compound  space group  functional  remark  calculated energy band gap [eV]  measured
Ba3MgTe2S3  P63/m  DFT-HSE06  -  0.89  -
B3 beryllium telluride  -  DD-r²SCANH with spin-orbit coupling  -  2.75  band gap 2.8 eV
orthorhombic AgCu3O2  Cmce, No. 64  r²SCAN+U  -  0.72  -
monoclinic CsTlZnSiTe4  C2/c, No. 15  DFT-HSE06  -  1.73  -
tetragonal K2MgSiTe4  I-42m, No. 121  DD-r²SCANH with spin-orbit coupling  -  2.32  -
monoclinic BaTeF6  P2_1, No. 4  DD-RSH-CAM with spin-orbit coupling  -  8.43  -
monoclinic Sr2CaNb4O8Te  P2_1/m, No. 11  DFT-HSE06  -  1.81  -
monoclinic ordered Mg0.5Hg0.5Au2O4  P2/c, No. 13  DFT-HSE06  -  2.58  -
monoclinic PbTeO4 (lead(II) tellurate)  P2_1/c, No. 14  DFT-HSE06  -  3.20  -
rhombohedral AgPbZrVO6  R3m, No. 160  DFT-HSE06  -  2.95  -
Sr7LaBi6Br2  P4/mmm  r²SCAN+rVV10  -  0.00  -
RuOs3Al12  P-6m2  DFT-HSE06  -  0.00  -
SmPt2B2C  I4/mmm  DFT-r2SCAN  4f levels left out  0.00  -
tetragonal Sr2BeSi2O7  P-42_1m, No. 113  DFT-r2SCAN  -  5.71  -
tetragonal MgSi3P2  I-4m2, No. 119  DFT-r2SCAN  -  0.29  -
K3BSe3  P63/m  DFT-HSE06  -  2.99  -